r²SCAN run on barium cadmium pyrophosphate (space group P-1), V_P× (site 1 of 2), 44-atom host supercell, chemical potentials taken from the elemental phases finished: formation energy = 11.29 eV
SCAN+rVV10 run on AlSiCN (space group P3m1) finished: volume = 10.3 Å³/atom
r²SCAN run on Ti6PdBi (space group Pm-3), Sb substituting for Bi, 1 in 4 finished: substitution energy = -1.15 eV
PBEsol run on SrNiGe₂ (space group Cmmm), (100) surface plane, 6.2 Å thick film finished: density of states within about 0.2 eV of the Fermi level = 0.562 states/eV per atom